Calculated properties

formula	symmetry	functional	result
LiSrGaAs2	Cmme	r2SCAN	crystal density 4.69 g cm⁻³; cohesive energy 3.27 eV atom⁻¹
rhombohedral MgS₂Sc	R3̄m, rhombohedral	r2SCAN	crystal density 3.13 g cm⁻³; formation energy ΔEcp relative to the most competing phases 84 meV per atom; cohesive energy 4.72 eV atom⁻¹; electronic DOS g(EF) 0.42 per eV per atom
Chevrel-phase GdMo₆Se₈	-	r2SCAN	crystal density 7.29 g cm⁻³; formation energy ΔEcp relative to the most competing phases 2 meV per atom; cohesive energy 4.71 eV atom⁻¹; electronic DOS g(EF) 0.54 per eV per atom
K2C2O5	Pmc21	r2SCAN	crystal density 2.38 g cm⁻³; cohesive energy 5.21 eV atom⁻¹